- trigonal Na4Se3S in P3m1, trigonal: PET-OMat-S (machine-learned potential) formation enthalpy -0.84 eV atom⁻¹
- orthorhombic Y2InGa in Amm2, orthorhombic: optB88-vdW (remark: doubtful: it includes the strain energy of another functional's geometry) formation enthalpy -0.58 eV atom⁻¹
- hexagonal ZrTiNSe in P-6m2, hexagonal: PBEsol formation enthalpy -1.58 eV atom⁻¹
- PbB2ZrS6 in R-3: PBEsol formation enthalpy -0.70 eV atom⁻¹